DFT results

| Crystal | Case | Functional | Voronoi atomic spin population ρ [electrons] |
|---|---|---|---|
| diamond cubic Si | substitutional Ir dopant, charge 0, spin 1/2, about C3v symmetry, nucleus: Si with 4 Si at 2.35 to 2.36 Å, 5.86 Å from the atom with the most spin, mean of 3 alike | PBEsol on HSE06 geometries | 0.023 |